Calculated properties

| Compound | Symmetry | Case | Method | Remark | Average nearest-neighbor outward relaxation at the defect site [angstrom] | Maximum host-atom displacement [angstrom] |
|---|---|---|---|---|---|---|
| In$_7$GaAsSb$_7$ | Cm, #8 | neutral Sb vacancy (site 5 of 7), 48 atoms per supercell | DFT (PBEsol) | - | -0.602 | 0.845 |
| Na$_2$CdPbO$_4$ (sodium cadmium lead oxide) | P2/m, #10 | neutral Na vacancy (site 1 of 2), 32 atoms per supercell | r2SCAN meta-GGA | - | 0.099 | 0.128 |
| PbFCl-type BaFI | - | neutral I vacancy, 24 atoms per supercell | r2SCAN meta-GGA | - | -0.018 | 0.116 |
| La$_5$Si$_2$Sb | Fmmm, #69 | neutral Sb vacancy, 32 atoms per supercell | r2SCAN meta-GGA | doubtful: the cells may differ in a second way, such as a distortion that only some of them made, so their differences needn't come from the stated change | 0.006 | 0.299 |
| VS$_2$N$_3$Br$_2$ | P$\bar{1}$, #2 | neutral S vacancy (site 1 of 2), 32 atoms per supercell | r2SCAN+D3(BJ) | - | -1.014 | 1.601 |
| intermetallic La$_3$Pt$_8$Zn | Cm, #8 | neutral Pt vacancy (site 3 of 4), 36 atoms per supercell | DFT (PBEsol) | - | -0.034 | 0.081 |
| TaNb7As3P5 | C2 | neutral P vacancy (site 3 of 3), 32-atom cell | r2SCAN meta-GGA | - | 0.035 | 0.064 |
| GaAl2N3 | C2/m | neutral Ga-on-Al antisite (site 1 of 2), 48-atom cell | HSE06 hybrid DFT | - | 0.036 | 0.039 |